Na4Ca4As3P (P-43m)
functional: PET-OMAD-S (machine-learned potential)
polycrystalline shear wave velocity: 2.805 km/s
Debye temperature Θ_D from the average sound velocity: 310.4 K

rhombohedral Mg2Sc3AlO8 (#166)
functional: PBEsol
polycrystalline shear wave velocity: 4.708 km/s
Debye temperature Θ_D from the average sound velocity: 696.8 K

tetragonal Y3CoNi2 (#123)
functional: PBEsol
polycrystalline shear wave velocity: 2.419 km/s
Debye temperature Θ_D from the average sound velocity: 306.0 K

monoclinic K2BaSrI6 (#12)
functional: PET-OMat-S (machine-learned potential)
polycrystalline shear wave velocity: 1.087 km/s
Debye temperature Θ_D from the average sound velocity: 99.70 K

CaTlInBr4 (Cm)
functional: SevenNet-l3i5 (machine-learned potential)
polycrystalline shear wave velocity: 1.017 km/s
Debye temperature Θ_D from the average sound velocity: 101.1 K

orthorhombic barium metatantalate (#55)
functional: HISS
polycrystalline shear wave velocity: 3.091 km/s
Debye temperature Θ_D from the average sound velocity: 428.2 K

Al3P2As (I-4m2)
functional: HSE06
polycrystalline shear wave velocity: 4.160 km/s
Debye temperature Θ_D from the average sound velocity: 497.2 K

Ga2In5P7 (Imm2)
functional: PET-OMat-S (machine-learned potential)
polycrystalline shear wave velocity: 2.816 km/s
Debye temperature Θ_D from the average sound velocity: 319.8 K

monoclinic K4Pd2Te3Se (#8)
functional: PBEsol
polycrystalline shear wave velocity: 1.568 km/s
Debye temperature Θ_D from the average sound velocity: 167.1 K

SrCaCdAsP (Cmc21)
functional: PBEsol
polycrystalline shear wave velocity: 2.689 km/s
Debye temperature Θ_D from the average sound velocity: 303.7 K

Li2InAlS2Se2 (C2)
functional: PBEsol
polycrystalline shear wave velocity: 2.211 km/s
Debye temperature Θ_D from the average sound velocity: 260.6 K

monoclinic Ga2TaNbO8 (#8)
functional: SevenNet-0+D3(BJ) (machine-learned potential)
polycrystalline shear wave velocity: 3.122 km/s
Debye temperature Θ_D from the average sound velocity: 447.3 K

tetragonal Mg6NiPtPd4 (#139)
functional: MACE-MPA-0 (machine-learned potential)
remark: doubtful: it relaxed to a cell whose proportions differ from the given one's by over 8%
polycrystalline shear wave velocity: 2.164 km/s
Debye temperature Θ_D from the average sound velocity: 288.5 K

orthorhombic Sr2AgHg (#38)
functional: PBEsol
polycrystalline shear wave velocity: 1.367 km/s
Debye temperature Θ_D from the average sound velocity: 144.9 K

Cs3KH4S4 (R3m)
functional: PBEsol
polycrystalline shear wave velocity: 1.095 km/s
Debye temperature Θ_D from the average sound velocity: 120.9 K

monoclinic Li2YBiTe4 (#10)
functional: PBEsol
polycrystalline shear wave velocity: 1.849 km/s
Debye temperature Θ_D from the average sound velocity: 201.1 K